Computed values

When strontium lead sulfide (SrPb₃S₄) in R3̄m (-1% uniaxial strain along [1-100]) is calculated with r²SCAN, the volume is 26.9 Å³/atom. We ran rVV10 on Mg3BeC8 in Immm and found that its volume is 12.1 Å³/atom. When alpha-VIr in Cmmm (+2.4% uniaxial strain along [010]) is calculated with HSE12s, the lowest optical phonon at the zone centre (negative if imaginary) is 128.7 cm⁻¹. When vanadium in Fd3̄m is calculated with r²SCAN, the density is 6.220 g/cm³, the mean distance to the nearest neighbour is 2.574 Å, the lattice constant a is 6.885 Å and the mean distance from the V site to its first shell of neighbours is 2.692 Å. Measurements on V (bcc, Im-3m) find a density of 5.96 g/cm³ (293 K).